{"compound": "HfTe", "space_group": "#109", "method": "PET-OMat-S (machine-learned potential)", "remark": "without LO-TO splitting", "maximum zone-center phonon frequency (no LO-TO splitting) [cm-1]": 182}
{"compound": "VTiSi2C4", "space_group": "#156", "method": "HSE06", "remark": "without LO-TO splitting", "maximum zone-center phonon frequency (no LO-TO splitting) [cm-1]": 869}
{"compound": "TiCuB", "space_group": "#63", "method": "HSE06", "remark": "without LO-TO splitting", "maximum zone-center phonon frequency (no LO-TO splitting) [cm-1]": 891}
{"compound": "HfZrTi2N4", "space_group": "#25", "method": "PBEsol", "remark": "without LO-TO splitting", "maximum zone-center phonon frequency (no LO-TO splitting) [cm-1]": 684}
{"compound": "alpha-SnS", "space_group": "Pnma", "system": "+1.5% biaxial strain in the (001) plane", "method": "PBEsol", "remark": "without LO-TO splitting", "maximum zone-center phonon frequency (no LO-TO splitting) [cm-1]": 275}
{"compound": "Ba3Ca", "space_group": "#187", "method": "SevenNet-0 (machine-learned potential)", "remark": "without LO-TO splitting", "maximum zone-center phonon frequency (no LO-TO splitting) [cm-1]": 99}
{"compound": "Ba2ScBiO6", "space_group": "#148", "system": "(0001) plane strained biaxially by -2%", "method": "HSE06", "remark": "without LO-TO splitting", "maximum zone-center phonon frequency (no LO-TO splitting) [cm-1]": 763}
{"compound": "InGaPoSe2", "space_group": "#9", "method": "PBEsol", "remark": "without LO-TO splitting", "maximum zone-center phonon frequency (no LO-TO splitting) [cm-1]": 258}
{"compound": "Zr2SSeTe2", "space_group": "#156", "method": "r2SCAN+D3(BJ)", "remark": "without LO-TO splitting", "maximum zone-center phonon frequency (no LO-TO splitting) [cm-1]": 312}
{"compound": "Y2Ni6B", "space_group": "Fm-3m", "method": "SevenNet-l3i5 (machine-learned potential)", "remark": "without LO-TO splitting", "maximum zone-center phonon frequency (no LO-TO splitting) [cm-1]": 461}
{"compound": "CsIn4Cl5", "space_group": "#87", "method": "PBEsol", "remark": "without LO-TO splitting", "maximum zone-center phonon frequency (no LO-TO splitting) [cm-1]": 167}
{"compound": "CsBi2F7", "space_group": "#65", "system": "under uniaxial strain of +1.5% in the [001] direction, other dimensions fixed", "method": "HSE06", "remark": "without LO-TO splitting", "maximum zone-center phonon frequency (no LO-TO splitting) [cm-1]": 446}